Computed values

We ran r2SCAN on CaSn2O4 (Imma) and found that its shortest Sn–O distance is 2.08 angstrom and its shortest Ca–O distance is 2.32 angstrom.
We ran r2SCAN+rVV10 on PtGeTe4 (C2/m) and found that its shortest Pt–Te distance is 2.71 angstrom and its shortest Ge–Te distance is 2.79 angstrom.
We ran r2SCAN+rVV10 on C12H10MgO5S (C2/c) and found that its shortest H–O distance is 0.98 angstrom, its shortest H–C distance is 1.08 angstrom, its shortest C–O distance is 1.33 angstrom, its minimum C–C interatomic distance is 1.38 angstrom, its shortest O–S distance is 1.45 angstrom and its shortest Mg–O distance is 1.99 angstrom.
We ran r2SCAN+rVV10 on PtV2S6 (C2/m) and found that its shortest Pt–S distance is 2.33 angstrom and its shortest V–S distance is 2.36 angstrom.